## YGa2Sb (P4/mmm)
r2SCAN+SOC results
electronic density of states near the Fermi level (within about 0.4 eV): 0.337 states/eV per atom